Calculated properties

Within DFT (PBEsol), the tetragonal Nb4W5(100) surface in I4/mmm (14.4 Å thick film) is found to have a density of states within about 0.2 eV of the Fermi level of 0.827 states/eV per atom. Within DFT-LDA, a 2D slab of ScSeCl is found to have a calculated widest gap near the Fermi level of 1.343 eV and a calculated gap between filled and empty levels of 1.343 eV.